At the r2SCAN meta-GGA level, ordered In1.5Ga3.5Sn (P2/m) shows a reflectance (450 nm) of 83 %, a reflectance (550 nm) of 83 %, a reflectance (633 nm) of 83 % and a reflectance (650 nm) of 83 %.
According to r2SCAN meta-GGA, TmNiAl2 (Cmcm) has a reflectance (450 nm) of 54 %, a reflectance (550 nm) of 53 %, a reflectance (633 nm) of 57 % and a reflectance (650 nm) of 57 %.
At the r2SCAN meta-GGA level, Sr2LaZn2 (P4/mbm) shows a reflectance (450 nm) of 49 %, a reflectance (550 nm) of 63 %, a reflectance (633 nm) of 61 % and a reflectance (650 nm) of 60 %.
At the r2SCAN meta-GGA level, Sr3Zn3In2 (Cmcm) shows a reflectance (450 nm) of 50 %, a reflectance (550 nm) of 59 %, a reflectance (633 nm) of 59 % and a reflectance (650 nm) of 59 %.
At the r2SCAN meta-GGA level, Sr2Ag3Sn (Cm) shows a reflectance (450 nm) of 57 %, a reflectance (550 nm) of 61 %, a reflectance (633 nm) of 54 % and a reflectance (650 nm) of 53 %.
At the r2SCAN meta-GGA level, Fe2WAl (Fm-3m) shows a reflectance (450 nm) of 54 %, a reflectance (550 nm) of 53 %, a reflectance (633 nm) of 53 % and a reflectance (650 nm) of 54 %.
At the r2SCAN meta-GGA level, Ba2Pt3Zn6 (P-62m) shows a reflectance (450 nm) of 54 %, a reflectance (550 nm) of 56 %, a reflectance (633 nm) of 65 % and a reflectance (650 nm) of 65 %.
According to r2SCAN meta-GGA, RbAg2(CO3)2 (P-1) has a reflectance (450 nm) of 6 %, a reflectance (550 nm) of 5 %, a reflectance (633 nm) of 6 % and a reflectance (650 nm) of 6 %.
At the r2SCAN+rVV10 level, Sr2Sc2Bi2As (I4/mmm) shows a reflectance (450 nm) of 43 %, a reflectance (550 nm) of 38 %, a reflectance (633 nm) of 39 % and a reflectance (650 nm) of 39 %.
According to r2SCAN meta-GGA, BaZnInSn2 (I-4m2) has a reflectance (450 nm) of 62 %, a reflectance (550 nm) of 63 %, a reflectance (633 nm) of 62 % and a reflectance (650 nm) of 61 %.
At the r2SCAN meta-GGA level, Zr2IrSi2 (P4/mbm) shows a reflectance (450 nm) of 49 %, a reflectance (550 nm) of 49 %, a reflectance (633 nm) of 50 % and a reflectance (650 nm) of 50 %.
At the r2SCAN+rVV10 level, Sc3ZrSb4 (Cmmm) shows a reflectance (450 nm) of 43 %, a reflectance (550 nm) of 45 %, a reflectance (633 nm) of 44 % and a reflectance (650 nm) of 43 %.
According to r2SCAN meta-GGA, Ta6Mo2Rh (C2/m) has a reflectance (450 nm) of 59 %, a reflectance (550 nm) of 62 %, a reflectance (633 nm) of 63 % and a reflectance (650 nm) of 63 %.
According to r2SCAN meta-GGA, La2NiPd3Al2 (P3m1) has a reflectance (450 nm) of 43 %, a reflectance (550 nm) of 52 %, a reflectance (633 nm) of 50 % and a reflectance (650 nm) of 50 %.
At the r2SCAN meta-GGA level, BaAuIn4 (Cmcm) shows a reflectance (450 nm) of 64 %, a reflectance (550 nm) of 67 %, a reflectance (633 nm) of 71 % and a reflectance (650 nm) of 72 %.
At the r2SCAN meta-GGA level, Ca2Mg (P4/mmm) shows a reflectance (450 nm) of 54 %, a reflectance (550 nm) of 54 %, a reflectance (633 nm) of 71 % and a reflectance (650 nm) of 73 %.